Computed values

Formula, Symmetry, Method, Remark, Result
CaYAuSi3, Fmmm, r²SCAN, -, permittivity at 633 nm (ε1) 9.2; permittivity at 633 nm (ε2) 16
Cs5Au4F, I4, r²SCAN, -, energy above hull 79 meV/atom; cohesive energy 2.58 eV/atom; density 5.65 g/cm³; formation energy with spin-orbit coupling -0.735 eV/atom
monoclinic C12H9FN2O, Cc, r²SCAN+rVV10, -, formation energy -0.2 eV/atom
tetragonal MgZr6In, P4/mmm, r²SCAN, -, formation energy -0.1 eV/atom
monoclinic K2PaNpN4, P2/m, r²SCAN, -, effective density of valence states at 300 K 5e+20 per cm³; distance to the next valence band of its spin 0.29 eV; distance to the valence top of the other spin 0.52 eV
orthorhombic Ni2IrS4, Imma, r²SCAN, -, resistivity times mean free path along worst axis 30.7 ×10⁻¹⁶ Ω m²; spin polarisation of current -60 %
Nd2Zn15Ge2, R-3m, r²SCAN, "metallic, and in good metals electrons carry most of the heat", bulk over shear modulus 1.80; longitudinal sound speed 4.49 km/s; transverse sound speed 2.53 km/s; mean sound speed 2.82 km/s; Debye temperature 331 K; minimum lattice thermal conductivity 0.83 W/(m K)
tetragonal YGeSe, I4/mmm, r²SCAN, -, permittivity at 633 nm (ε1) -0.83; permittivity at 633 nm (ε2) 5.1
orthorhombic CeTiAsO2, Cmcm, r²SCAN, -, formation energy -2.8 eV/atom
monoclinic Ag3SCl, P2_1, r²SCAN shifted to the HSE06 gap, -, refractive index at 589 nm (at 19° from a) 2.61; refractive index at 589 nm (at 19° from c) 2.70; refractive index at 589 nm (along b) 2.94
tetragonal Y2Pt4GaAl3, P-4m2, r²SCAN, -, mean Bader charge (Y) 1.83 e; mean Bader charge (Pt) -2.41 e; mean Bader charge (Ga) 0.33 e; mean Bader charge (Al) 1.89 e
orthorhombic Ca2MnAlSe5, Cmc2_1, HSE, -, computed gap of one spin 2.80 eV
BaAu3Sn4, P4/mmm, r²SCAN, -, nearest neighbours (Au–Au) 2.75 Å; nearest neighbours (Au–Sn) 2.82 Å; nearest neighbours (Ba–Au) 3.69 Å
tetragonal La5Si4, P4_12_12, r²SCAN, -, magnetisation 0.091 T; spin polarisation at Fermi level 23 %
tetragonal La5PdSe4, I4/mmm, r²SCAN+rVV10, -, interband ε2 (0.5 eV) 54; interband ε2 (0.75 eV) 33; interband ε2 (1 eV) 17; interband ε2 (1.25 eV) 8.9; interband ε2 (1.5 eV) 5.1; interband ε2 (2 eV) 4.5
cotunnite-type manganese(II) fluoride, Pnma, r²SCAN+U shifted to the HSE06 gap, -, onset of direct absorption at 1 per μm 6.45 eV; computed onset above band gap 1.00 eV; onset of direct absorption at 10 per μm 7.42 eV; direct absorption at 589 nm 0.00 per μm; efficiency of an ideal solar cell 0.5 μm thick by direct absorption 0.0 %